First-principles data

Crystal & Symmetry & Case & Theory & Remark & Result \\
\hline
Au5Ga2SnPb & Cm & - & PET-MAD-S 1.6 (machine-learned potential) & - & K_0 80 GPa \\
ReZrS₄ & C2/m, No. 12 & 2D slab, 3 layers & r²SCAN & - & near-Fermi-level density of states (DOS, window half-width ≈ 0.2 eV) 0.353 states/eV per atom \\
(100) Au₄Pd₂Sr surface & I4/mmm, No. 139 & 7.0 Å film & r2SCAN+SOC & - & work function Φ 4.53 eV \\
InGa3N4 & Pmm2 & neutral N vacancy (next to 2 Ga and 2 In), 32-atom cell, from the pure elements & DFT-LDA & doubtful: it includes the strain energy of another functional's geometry & E_form 2.69 eV \\
(100) CoHf₃Ge₂ surface & Pnma, No. 62 & 10.5 Å film & r²SCAN & - & nearest-neighbor distance averaged over all atoms 2.503 Å; film thickness t from the outermost nuclear positions 10.33 Å; shortest interatomic distance 2.345 Å \\
ordered Sc₀.₂₅Ga₀.₅Al₀.₂₅N & Amm2, No. 38 & - & GW (G0W0@r2SCAN) & - & calculated largest energy gap near the Fermi level 3.735 eV; calculated highest occupied to lowest unoccupied eigenvalue gap 3.735 eV \\
Al₅Ag₃ & Cm, No. 8 & - & PET-OMat-S (machine-learned potential) & - & volume per atom 16.9 Å³/atom \\
(101) AgZr₅ surface & P4/mmm, No. 123 & 12.2 Å film & HSE & - & work function Φ 3.36 eV \\
Zn₂PdNb & - & film, in (110) orientation,, about 8 Å thick (on the ordered crystal's own axes), with W for the outermost Nb & HSE & - & near-Fermi-level density of states (DOS, window half-width ≈ 0.2 eV) 0.364 states/eV per atom \\
TaHf₃S₄Se₄ & Cm, No. 8 & Vac(Se)× (site 1 of 4), 24-atom cell, from the pure elements & SCAN+rVV10 & doubtful: it includes the strain energy of another functional's geometry & E_form 3.86 eV \\
Nb3CoRh2 & C2/m & - & MACE-MPA-0 (machine-learned potential) & - & formation energy from the elements -0.28 eV per atom \\
Pd2NiTe6 & P-31m & neutral Pd vacancy, 27-atom cell, from the pure elements & r2SCAN+SOC & - & E_form 1.66 eV \\
(100) La₃PAs₂ surface & Immm, No. 71 & 8.6 Å film & GGA-PBEsol & - & valence band maximum below the vacuum level 3.42 eV \\
ordered ZnSe₀.₂₅Te₀.₇₅ & Cm, No. 8 & - & GGA-PBEsol & doubtful & static dielectric constant ε_0 11.2 \\
CaPd4In2 & - & (100) film, about 8 Å thick (on the ordered crystal's own axes), with Tl for the outermost In & DFT-LDA & doubtful & near-Fermi-level density of states (DOS, window half-width ≈ 0.2 eV) 0.444 states/eV per atom \\
(100) Al₄CuCo₂Ru surface & I4/mmm, No. 139 & 9.8 Å film & HSE03 & - & calculated energy band gap 0.00 eV \\
VTiS₂ & P-31m, No. 162 & - & DFT-LDA & doubtful: it includes the strain energy of another functional's geometry & TiS–VS mixing energy (P63/mmc endmembers as reference) 11.45 meV atom⁻¹ \\
(10-10) Al₄PtSi surface & R-3m, No. 166 & 6.1 Å film & N12 & doubtful: it includes the strain energy of another functional's geometry & surface formation energy 1.42 J/m² \\
Cu₄SrAs₂ & P4₂/mnm, No. 136 & Zn(Cu), 1 in 16 & r2SCAN-L & - & near-Fermi-level density of states (DOS, window half-width ≈ 0.4 eV) 0.249 states/eV per atom \\
Cu4ZnCdAl2Te8 & Amm2 & - & DFT-LDA & - & near-Fermi-level density of states (DOS, window half-width ≈ 0.4 eV) 0.470 states/eV per atom \\
Pd2Sn & Pnma & Ga substituting for Sn, 1 in 8 & SevenNet-l3i5 (machine-learned potential) & - & substitution energy -0.26 eV \\
AgKF₄ & I4/mcm, No. 140 & Vac(Ag)×, 24-atom cell, from the pure elements & PBEsol+D3(BJ) & doubtful: it includes the strain energy of another functional's geometry & E_form 6.27 eV \\
La2Pd5Pt7Sb2 & Fmm2 & - & PET-MAD-S 1.6 (machine-learned potential) & - & polycrystalline shear wave velocity 1.869 km/s; θ_D from elastic constants 240.3 K \\
9R-RuBaO₃ & - & F(O) (site 2 of 2), 1 in 18 & GGA-PBEsol & - & substitution energy -0.68 eV \\